First-principles data

Task: estimate the HSE result for O interstitial near the amorphous HfO2/amorphous SiO2 interface (4.0 Å into the amorphous SiO2 from interface 1, bonded to 2 O at charge +2, bonded to 3 Hf at charge -2) (remark: one site in one model; a metastable level; the defect moves or rebonds away from this site; its depth differs with its charge; this method missed its lab check).
Answer: thermodynamic transition level ε(0/-1) relative to the valence band maximum of amorphous HfO2 1.99 eV, Ec − E(0/-1), amorphous HfO2 3.57 eV, thermodynamic transition level ε(0/-1) relative to the valence band maximum of amorphous SiO2 2.77 eV and Ec − E(0/-1), amorphous SiO2 4.70 eV